bare Au(111) surface, Ti atom (in Cl3Ti; bonded to 3 Cl, and to 3 Au of the surface) of the adsorbed product of the step TiCl4 → TiCl3* + Cl*, coverage 0.86 per nm²
functional: PBEsol ΔSCF on r2SCAN+rVV10 geometries
remark: not checked against measurements; the real surface's full reconstruction is left out; the product may have lower forms; less sure for a transition metal in a compound
Ti 2p3/2 BE shift from Ti with 4 bonded Cl neighbors in TiCl4 vapor (WF of the adsorbate-free surface added): -3.77 eV

chlorinated rutile TiO2(110), with 2.6 terminal Cl and 2.6 bridging Cl per nm², surface Ti atom (bonded to 5 O and Cl; 2.7 Å below the adsorbate-free surface's top heavy atom) beside reacted F2 (split into 2 × F (on Ti)), coverage 0.87 per nm²
functional: HSE06 ΔSCF on r2SCAN+rVV10 geometries
remark: its lab check passed, but had no case like this; the substrate's Ti line converged slowly; other products may be lower; less sure, as electrons probably drifted into a level that the hole pulls down; less sure for a transition metal in a compound
Ti 2p3/2 relative binding energy (substrate line set to zero): -0.27 eV

pristine C54 TiSi2(001), surface Ti atom (bonded to 5 Si, and to 2 C of the adsorbate; level with the adsorbate-free surface's top heavy atom) beside intact adsorbed Mo(CO)6, coverage 0.64 per nm²
functional: RPBE ΔSCF on r2SCAN+rVV10 geometries
remark: its lab check passed, but had no case like this; the thin slab distorts; the surface is metastable, as it has a lower form; at best metastable, as a reacted form is lower
Ti 2p3/2 relative binding energy (substrate line set to zero): 0.66 eV

bare cubic TaN(100), distorted, Ti atom (bonded to 4 Cl, and to N and 2 Ta of the surface) of intact adsorbed TiCl4, coverage 0.65 per nm²
functional: PBEsol ΔSCF on r2SCAN+rVV10 geometries
remark: not checked against measurements; the thin slab distorts; the surface is metastable, as it has a lower form; the slab is probably too thin, so it may be 0.4 eV off; less sure for a transition metal in a compound
Ti 2p3/2 BE shift from Ti with 4 bonded Cl neighbors in TiCl4 vapor (WF of the adsorbate-free surface added): -6.56 eV